Calculated properties

r2SCAN+rVV10 gives the band of the antisymmetric deformation of CH3 bonded to C (6 modes per cell) at the reacting site after the step O-HfCl3* + tBuOH → O-HfCl2(OtBu)* + HCl (earlier: HfCl4 binds at O-H and loses Cl as HCl) on α-cristobalite SiO2(101) with 4.9 single silanols per nm² (1.6 nm² cell) (remark: such values missed their lab check in r2SCAN+rVV10; the product may have lower forms) a lower end of the band's harmonic frequency range of 1461 cm^-1, a highest harmonic frequency in the band of 1504 cm^-1, a harmonic vibrational wavenumber for light polarised along the surface normal of 1498 cm^-1 and a harmonic vibrational frequency (E ∥ surface) of 1493 cm^-1.

harmonic transition-state theory on optB88-vdW//rev-vdW-DF2 gives the reaction Ru(tmm)(CO)3* → Ru(CO)3* + tmm* on Ru(10-15) precovered with 8.9 NH per nm² (1.69 nm² cell, tmm: trimethylenemethane) (remark: the same calculation in rev-vdW-DF2 missed its lab check on clean surfaces' barriers; no saddle, as the path falls straight to the products; may be too fast, as any rise to the separated fragments isn't counted) a log10 kf(200 °C) in s⁻¹ of 12.6, a log10 kf(300 °C) in s⁻¹ of 12.7, a log10 kf(400 °C) in s⁻¹ of 12.7 and a decadic logarithm of the reactive sticking coefficient at 300 °C in the absence of blocking by the layer of 0.0.

non-spin-polarized r2SCAN+rVV10//rev-vdW-DF2 in VASP predicts that the reaction SiH3N(C(CH3)(NCH3))(CH3)* → Me-amd* + SiH3* on NiSi(010) (Me-amd: N,N'-dimethylacetamidinate) (remark: the same calculation in rev-vdW-DF2 missed its lab check; these minima needn't be the lowest) has an activation barrier of the forward step, referenced to the local minimum just before the saddle point of 0.211 eV and an ETS − E(local minimum just after the TS) of 1.205 eV.

ωB97X-D3(BJ) predicts that the transition state of the gas-phase ligand exchange MoO2I2 + BCl3 → MoO2ClI + BCl2I (singlet path, step 1 of 2) has an abs(ν_imag) of 63 cm^-1 and a total Hirshfeld charge of the reactant 1 fragment of 0.14 e.

LAK on r2SCAN geometries gives a Ga atom (bonded to 4 O; to 5 O without the defect; 3.43 Å from the defect) at interstitial H (charge +1; as a hydroxyl; nearest metals Ga at 2.5 Å, Ga at 2.6 Å, Ga at 2.7 Å, Zn at 2.9 Å and Ga at 2.9 Å) in amorphous ternary oxide containing gallium and zinc in a mole ratio of 2 to 1 (remark: such values missed their lab check; a learned potential made the glass; includes a lasting rearrangement of the glass) a C_Q (e²qQ/h) of ⁷¹Ga of 10.3 MHz.

rev-vdW-DF2 gives SiH2CH3 adsorbed on Ru/Si-terminated CsCl-type RuSi(110) precovered with 8.2 CH3 per nm² (periodic surface cell of 0.97 square nanometres) (remark: this method missed its lab check on clean surfaces; the surface itself rearranges; the layer rearranges into a higher form than its reference, and a lower one may exist) a formation energy relative to CH4(g), SiH4(g) and H2(g) of -0.20 eV and a change in adsorption energy relative to the clean surface (positive = weaker binding) of 0.96 eV.

DFT-PBEsol gives the band of the antisymmetric deformation of CH3 bonded to Ga and Mo (the lower in wavenumber of 2 such; one mode per cell) at the reacting site after the step GaMe3 → GaMe2* + Me* on adsorbate-free Mo(110) (slab model with a cell area of 1.1 nm²) (remark: not checked against measurements; the product may have lower forms) an infrared intensity per cell for polarization perpendicular to the surface of 0.0 km/mol.

PBEsol on HSE06 geometries predicts that a defect pair of a substitutional Be impurity and a substitutional Si impurity in C [Fd-3m] (charge -1, spin 1/2, about C3v symmetry, nucleus: C with 4 C at 1.54 to 1.56 Å, 4.23 Å from the atom with the most spin, mean of 3 alike) has an isotropic ¹³C hyperfine coupling constant of 8.11 MHz, a ¹³C anisotropic hyperfine parameter b (A∥ = a + 2b) of 0.59 MHz and a site spin magnetisation (Voronoi-cell integration) of 0.005 electrons.

HSE06 on r2SCAN geometries gives an In atom (neighbours O at 2.12, 2.14, 2.20, 2.20, 2.21 and 2.25 Å; nearest metal In at 3.19 Å; 5.07 Å from the defect) at an O vacancy with one H 4.2 Å away (charge 0; as H on metal; the missing O was bonded to 2 In and 1 Ga; the metals nearest to the vacant site are Ga at 1.9 Å, Zn at 1.9 Å, Zn at 2.3 Å, In at 3.1 Å and Ga at 3.8 Å) in amorphous indium gallium zinc oxide with an atomic ratio of In:Ga:Zn = 1:3:2 (remark: not checked against measurements; a learned potential made the glass; this method's Ga and In couplings were 30 to 70% too small in two measured radicals; the isotropic part lacks core polarization; this form is never the stable one in HSE06) a ¹¹⁵In isotropic hyperfine coupling constant of 77.8 MHz, an A_min(¹¹⁵In) (hyperfine principal value of smallest magnitude) of 75.2 MHz, a middle eigenvalue of the In-115 hyperfine matrix (ordered by magnitude) of 75.4 MHz and a ¹¹⁵In HFCC (largest-magnitude principal component) of 82.7 MHz.

DFT (r2SCAN) gives a Ga atom (with a share of the trapped electrons; neighbours O at 1.92, 1.94 and 1.95 Å; nearest metal Ga at 2.68 Å; 1.64 Å from the defect) at an O vacancy (charge 0; the missing O was bonded to 3 Ga; nearest metals Ga at 1.5 Å, Ga at 1.6 Å, Ga at 2.6 Å, In at 3.1 Å and Ga at 3.4 Å) in amorphous ternary oxide containing indium and gallium in a mole ratio of 1 to 2 (remark: such values missed their lab check; a learned potential made the glass) a C_Q (e²qQ/h) of ⁷¹Ga of -22.6 MHz and a quadrupolar asymmetry of 0.77.

DFT (r2SCAN) gives heavily selenium-doped β-Ga2O3 (C2/m) with dopants occupying 4.17% of the gallium sites (1.6×10²¹ atoms/cm³) (uncharged dopants in a regular array, each next to 4 oxygen atoms, r2SCAN lattice as before doping, mirror-only site symmetry, SOC ignored) (remark: not checked against measurements; another form is close in energy, and other methods may prefer it) a calculated mean energy of the lowest minority-spin impurity band in the gap above the valence band edge of 0.94 eV, a calculated minimum energy of the lowest spin-minority impurity band in the band gap, measured from the valence band maximum of 0.62 eV, a calculated upper band edge of the lowest minority-channel dopant band within the bandgap, referenced to the VBM of 1.04 eV, an electron occupation of the lowest spin-down (minority) impurity band in the gap of 100 %, a localisation on the Se atom of the lowest minority-spin in-gap impurity band of 16 % and a site-projected weight on the neighbors of Se (lowest in-gap impurity band, minority spin) of 65 %.

r2SCAN+rVV10 gives the etch step (*Ge)(*GeH)2Ge• + SF4(g) → (*Ge)(*GeH)2GeF + SF3(g) (the dangling bond taking F from SF4) on Ge(110), with one H on each top Ge atom (1.36 nm² cell) (remark: a structure isn't fully relaxed; its k-points omit Γ, so the gap may be too wide) a highest occupied energy level of the slab relative to vacuum after the reaction step and removal of any gaseous product of -5.18 eV and a lowest unoccupied eigenvalue of the reacted slab, referenced to the vacuum level, with no gas-phase products present of -3.05 eV.

rev-vdW-DF2//r2SCAN+rVV10 predicts that H-terminated 4H-SiC(000-1) (one H per top C) with 9.2 H per nm² replaced by Cl (in-plane supercell area: 0.98 nm2) (remark: a rebuilt layer, which a real surface needn't reach; on the hexagonally stacked one of this polytype's two terraces; r2SCAN+rVV10 missed its lab check on level shifts) has a ΔE_vac vs. the unmodified surface (referenced to the potential deep in the slab) of 2.55 eV.

r2SCAN-D4//ωB97X-D3(BJ) predicts that the gas-phase protolysis Pt(CH3)2(NH2)Cp + NH3 → Pt(CH3)(NH2)2Cp + CH4 (remark: the same calculation in ωB97M-V missed its lab check on transition metals' reaction enthalpies) has a reaction enthalpy ΔHr (298 K) of 21.9 kJ/mol.

rev-vdW-DF2 gives Al(iPr-amd)(C2H5)/Ni2Al3(10-11) (Al-terminated) (iPr-amd: N,N'-diisopropylacetamidinate) a work function change upon adsorption at one adsorbate per 1.93 nm² of -0.45 eV and a highest-frequency harmonic mode of the adsorbate of 3048 cm^-1.

r2SCAN+rVV10 predicts that a 4-atom Fe cluster on the bare RuO2(110) surface (lowest-lying isomer found, unreacted with the support) (remark: this method missed its lab check; the slab's magnetism may be an artefact) has an island binding energy per atom with respect to well-separated adatoms (> 0 if bound) of 0.21 eV, a ΔE per atom relative to bulk metal of 0.52 eV, a mean adsorption energy per atom relative to free atoms (positive = exothermic) of 4.36 eV and an energy required to break up into separate 2- and 2-atom clusters on the surface of 0.60 eV.

r2SCAN ΔSCF on r2SCAN+rVV10 geometries predicts that a surface W atom (bonded to O and 10 W, and to O of the adsorbate; 1.1 Å below the adsorbate-free surface's top heavy atom; one of 4 alike) beside reacted RuO4 (split into O2Ru (on W) and 2 × O (on W)) on W(110) with one threefold-site O atom per two top-layer W atoms (2×1 periodicity) (areal coverage of 0.88 per square nanometer) (remark: its lab check passed, but had no case like this; other products may be lower) has a W 4f7/2 core-level binding energy relative to EF (calibrated against one experimental peak) of 31.76 eV, a W 4f7/2 chemical shift referenced to the substrate's own W 4f7/2 line of 0.37 eV, an initial-state contribution to the W 4f7/2 core-level shift relative to the substrate peak of 0.49 eV and a final-state relaxation term in BE(W 4f7/2) − BE(substrate W 4f7/2) of -0.12 eV.

r2SCAN+rVV10 gives polar orthorhombic (Pca21) Hf0.5Zr0.5O2 with Al on 6.25% of the cation sites and Cl on 3.12% of the anion sites (stress-free, one quasi-random Hf15Zr15Al2O62Cl2 cell, uniform polarization reversal through the tetragonal structure) (remark: not checked against measurements; the tetragonal structure is distorted; the reversed state isn't stable) a barrier to reach the tetragonal phase of 30.6 meV per formula unit.

G0W0@ωB97X-D3(BJ)//ωB97X-D3(BJ) predicts that gaseous Co(EtCp)F (name: (ethylcyclopentadienyl)fluorocobalt) (remark: not checked against measurements) has a vertical ionization energy from occupied level 13 (counted from the HOMO, degenerate levels as one) of 12.7 eV, a vertical ionization energy from occupied level 14 (counted from the HOMO, degenerate levels as one) of 12.9 eV, a vertical ionization energy from occupied level 15 (counted from the HOMO, degenerate levels as one) of 13.0 eV, a vertical ionization energy from occupied level 16 (counted from the HOMO, degenerate levels as one) of 13.4 eV, a vertical ionization energy from occupied level 17 (counted from the HOMO, degenerate levels as one) of 13.5 eV and a vertical ionization energy from occupied level 18 (counted from the HOMO, degenerate levels as one) of 13.5 eV.

PBEsol on r2SCAN geometries predicts that O on N's site (in the electrode's outer plane; nearest its centre are O at 0.0 Å, Ti at 2.1 Å and Ti at 2.2 Å) in a stack of m-phase ZrO2(010) film between TiN(001) contacts (remark: atoms' shifts narrowly missed their lab check; one small model of the interface; the stack has a lower, rebuilt form; the stack's own moments are left out) has a defect-induced initial-state Ti 2p core-level shift for one atom 2.1 Å from the defect center of 0.18 eV, a change in Ti 2p binding energy on introducing the defect (initial-state model, 3-atom average at 2.2 Å from the defect centre) of 0.05 eV, a defect-induced initial-state Ti 2p core-level shift for one atom 2.3 Å from the defect center of -0.01 eV, a defect-induced initial-state O 1s core-level shift for one atom 2.8 Å from the defect center of 0.03 eV, a mean initial-state N 1s core-level shift (CLS) in binding energy due to the defect for 2 atoms at 2.9 Å from its centre (lower in value of 2 inequivalent sets there) of -0.06 eV and a mean initial-state N 1s core-electron binding energy shift (ΔCEBE) induced by the defect on 2 atoms lying 2.9 Å from its centre, the higher in value of 2 classes at that radius of 0.04 eV.

HSE06 on r2SCAN geometries predicts that an O atom (bonded to 1 In, 1 Ga and 2 Zn; 3.17 Å from the defect) at an O vacancy holding one H (charge +1; as H on metal; the missing O was bonded to 1 In and 2 Ga; nearest metals Ga at 1.7 Å, Ga at 2.2 Å, In at 2.3 Å, In at 3.0 Å and Zn at 3.4 Å) in amorphous indium gallium zinc oxide with an atomic ratio of In:Ga:Zn = 2:1:1 (remark: such values missed their lab check; a learned potential made the glass) has a NQCC C_Q for ¹⁷O of 3.68 MHz.

r2SCAN ΔSCF gives an O atom (neighbours Ga at 2.08 Å (which has 5 O), In at 2.17 Å (4 O), In at 2.25 Å (5 O), In at 2.32 Å (6 O); 3.05 Å from the defect) at an O vacancy (charge +2; the missing O was bonded to 3 In; nearest metals In at 2.3 Å, In at 2.6 Å, Ga at 2.9 Å, In at 3.3 Å and Ga at 3.4 Å) in amorphous In-Ga oxide (In:Ga = 2:1) (remark: not checked against measurements; a learned potential made the glass; without the cell's charged background, about 0.2 eV higher per unit of positive charge) a XPS chemical shift ΔEb of the O 1s level relative to its mean in the defect-free film of 0.02 eV.

HSE06 (partly with r2SCAN force constants) + T-matrix and Boltzmann transport gives Ti in an interstitial position in zinc-blende BP [F-43m] (defect charge +1, spin moment 3 μB, concentration 1·10²⁰ cm⁻³, neglecting scattering by free electrons and holes) (remark: the same calculation in r2SCAN missed its lab check on dopants that give free carriers; leaves out scattering by the defect's spin or reorientation) a κL at 200 K of 323 W/(m K), a κL at 400 K of 152 W/(m K) and a κL at 600 K of 110 W/(m K).

DD-PBE0 on r2SCAN geometries gives an extra Mn atom in amorphous HfSiO4 (charge +2, mean over cells) (remark: not checked against measurements; a learned potential made the glass) an Em for migration 10 Å away from the lowest-energy site of 1.73 eV.

r2SCAN+rVV10//rev-vdW-DF2 predicts that the reaction Al(C2H5)(Cp)* → Al(Cp)* + C2H5* on Al-terminated D023-ZrAl3(110) (remark: the same calculation in rev-vdW-DF2 missed its lab check; no saddle, as the path falls straight to the products; the top lies below the separated reactants or products) has an energy of the highest point on the proposed path relative to the adsorbed reactant of -0.01 eV.

PBEsol ΔSCF on r2SCAN+rVV10 geometries gives an F atom (in C4F5; bonded to C; F-C 1.36 Å; one of 3 alike) of reacted hexafluorobutadiene (split into F (on Hf) and C4F5 (on O)) on hydroxyl-covered m-HfO2(-111) with terminal OH at 2.3/nm², bridging OH at 2.3/nm² and H2O at 2.3/nm² (areal coverage of 0.76 per square nanometer) (remark: its lab check passed, but had no case like this; other products may be lower) a F 1s core ionization energy (relative to the vacuum level of the surface with no adsorbate, calibrated using one experimental peak) of 691.67 eV.

DD-PBE0 gives F_O in amorphous In-Ga-Zn-O (In:Ga:Zn = 1:3:6) (where the host O had one 1.87 Å bond to Ga and three bonds to Zn of 1.97, 2.05 and 2.05 Å) (remark: a learned potential made the glass; not checked against measurements; one site in one model; includes a lasting rearrangement of the glass) a Fermi level, counted upwards from the conduction band minimum, at which the ion takes two electrons and parts into a neutral O vacancy and a distant ion (charge +1) of 0.06 eV.

LC-ωPBE-D3(BJ)/SMD//B3LYP-D4 gives In(OH)2(H2O)–PH2 + H3O⁺(aq) (In–P acid hydrolysis, InP cluster model) (microsolvated by 4 additional H2O, c(etchant) = 1 mol/L, bond hydrolysis) (remark: this method missed its lab check; the metal has fewer neighbors than in many solids, so may react far more easily than its film; the metal may hold too few waters; ωB97M-V's barriers on metals are below measured ones) an effective activation Gibbs energy at 25 °C (maximum rise above the lowest preceding minimum, reactants included) of 77.9 kJ/mol and a log10 of the per-bond transition state theory rate in s⁻¹ at 25 °C in 1 M etchant of -0.8.

hybrid DFT (HSE06) predicts that Pd on Si's site next to interstitial H in diamond cubic Si [Fd-3m] (in its lowest form at each charge) (remark: the spin is unsure; it may have changed its form) has a defect level (0/-1) above Ev with +2% biaxial strain in the (001) plane, in the energetically preferred orientation of 0.653 eV.

RPBE//rev-vdW-DF2 predicts that the reaction cyclo[CCHCHCHCH]* → CHCHCHCHC* on Al/Cu-terminated θ-CuAl2(101) has an energy barrier for the surface reaction from the adsorbed initial state of 1.74 eV.

BEEF-vdW on rescaled rev-vdW-DF2 geometries predicts that Al-terminated NiAl(100) with one Ni atom 4.3 Å below the surface replaced by Sn (remark: the same calculation in rev-vdW-DF2 missed its lab check on pure metals; the clean slab may be magnetic) has an E_f(Sn_Ni) with μ_Sn from bulk α-Sn and μ_Ni from ferromagnetic bulk Ni of 3.57 eV.

hybrid DFT (HSE06) gives Ga on Al's site next to a vacancy of O in theta-Al2O3 [C2/m] (in its lowest form at each charge) (remark: not checked against measurements) a lowest eigenvalue of the elastic dipole tensor in charge state -2, with the Fermi level at the VBM (positive for lattice expansion) of 10.0 eV, an intermediate principal value of the force dipole tensor (elastic dipole, positive for dilation of the crystal) in the -2 charge state, EF at the valence band top of 10.1 eV and a largest principal value of the elastic dipole tensor in charge state -2 with the Fermi level at the VBM (positive for lattice expansion) of 17.6 eV.